compound; case; method; remark; quadrupole coupling C_Q of ¹⁷O [MHz]
low-density amorphous InGaZnO4 (5.53 g/cm³); O atom (bonded to 1 In, 1 Ga and 2 Zn at 1.84 to 2.28 Å), sample 8, generated by quenching, no defect introduced; r2SCAN with semicore states; "such values missed their lab check; a learned potential made the glass"; -2.74